Compound, Space group, Theory, ΔE_f [eV per atom]
Na₇Mg₈Au₇HfSn₃Sb₂O₂₈, No. 1, DFT-r2SCAN, -1.94
RbSbTeSe, No. 160, r²SCAN+rVV10, -0.69